| crystal | symmetry | case | theory | remark | result |
|---|---|---|---|---|---|
| amorphous SiO2 with 4.1 OH per nm² | - | MoO2Cl2 adsorbed on a full inhibitor layer of acetylacetone (enol) (bound by Hacac → C5H7O2* + H*; 0.7 per nm²), 1.45 nm² cell | optB88-vdW//r2SCAN+rVV10 | not checked against measurements; one patch of a glass that a learned potential made; the slab has a lower form | molecular adsorption energy (negative if bound) -1.05 eV |
| 4H-carborundum | - | complex formed by an interstitial O atom and an Al dopant on a Si site, 4H polytype, charge 0, spin 1/2, on the quasi-cubic site of Si, about Cs symmetry, nucleus: Al with 1 O at 1.86 Å and 4 C at 1.93 to 2.36 Å, part of the defect, 2.36 Å from the atom with the most spin | HSE06 | the isotropic part lacks core polarization | ²⁷Al isotropic hyperfine coupling constant -10.5 MHz; ²⁷Al anisotropic hyperfine constant b (A∥ = a + 2b) 0.94 MHz |
| a-Ga-Zn-O (cation ratio Ga:Zn = 2:1) | - | Ga atom (bonded to 4 O at 1.81 to 1.90 Å) (the lower in coupling of 2 such), defect-free, quenched sample 1 | r2SCAN with semicore states | such values missed their lab check; a learned potential made the glass | C_Q (e²qQ/h) of ⁷¹Ga 15.8 MHz |
| elementary step CH3NH* + * → CH3* + NH* on Si-terminated CoSi2(111) | - | - | harmonic transition-state theory on rev-vdW-DF2 | this method missed its lab check on barriers | log10 of the forward rate coefficient in s⁻¹ at 200 °C -10.9; log10 of the forward rate coefficient in s⁻¹ at 300 °C -6.5; log10 of the forward rate coefficient in s⁻¹ at 400 °C -3.4; log10 of the reverse rate constant in s⁻¹ at 300 °C, per site at unit coverages -4.1 |
| O2 adsorbed on a (111) iridium surface already carrying 3.1 acetylacetonate groups per square nanometer | - | 1.61 nm² cell, acac: acetylacetonate | r2SCAN+rVV10//rev-vdW-DF2 | the same calculation in rev-vdW-DF2 missed its lab check on clean surfaces; the layer rearranges into a lower form than its reference; an adsorbed state may be short-lived; the layer has a lower arrangement that the search missed; the search may have missed a lower arrangement of the layer | adsorption energy E_ads (negative = bound) -1.47 eV |
| gas-phase dissociative ionization e⁻ + ZnCl2(OMe2) → ZnCl(OMe2)⁺ + Cl + 2 e⁻ | - | - | r2SCAN-D4//ωB97X-D3(BJ) | not checked against measurements | thermochemical onset at 0 K 11.00 eV |
| the gas-phase dissociative electron attachment e⁻ + Co(NO) → Co + NO⁻ | - | - | B2GP-PLYP-D3(BJ)//ωB97X-D3(BJ) | not checked against measurements; the double hybrid and the other functionals disagree; a ground state's spin is unsure; lacks the spin-orbit correction | thermochemical onset at 0 K 0.43 eV |
| star-C4 adsorbed on Si-terminated NbSi2(10-12) | - | star-C4: three bare carbon atoms around a fourth | rev-vdW-DF2 | - | shortest adsorbate-to-substrate C–Si bond distance 1.80 Å; shortest adsorbate-to-substrate C–Nb bond distance 2.20 Å; longest C-C bond length in the adsorbate 1.50 Å |
| zinc-blende SiGe | F-43m | vacancy of Si next to interstitial H, an ordered alloy, charge 0, Cs symmetry | r²SCAN | - | d(H–Ge) at the defect (64-atom host supercell, 1 k-point) 1.540 Å; net integrated spin magnetization 1 Bohr magnetons |
| Si (elemental silicon) | - | complex formed by an interstitial Mn atom and B at a substitutional site, charge 0, spin 2, about Cs symmetry, nucleus: Si with 4 Si at 2.36 to 2.41 Å and 1 Mn at 2.76 Å, 2.76 Å from the atom with the most spin | DD-PBE0 on HSE06 geometries | the isotropic part lacks core polarization | isotropic hyperfine interaction with the ²⁹Si nucleus -5.23 MHz; ²⁹Si dipolar hyperfine coupling T (A∥ = a_iso + 2T) -1.63 MHz |
| β-Si3N4(0001) with 6.0 NH2 and 6.0 NH per nm² | - | etch step (*N)2(*NH)SiCl + HF(g) → (*N)2(*NH)SiF + HCl(g) (HF replacing Cl), 1.50 nm² cell | r2SCAN+rVV10 | - | new Si-F bond length in the product 1.61 Å |
| InP (indium(III) phosphide) | - | La dopant on an In site, neutral | r²SCAN | - | La displacement from the ideal lattice site 0.00 Å |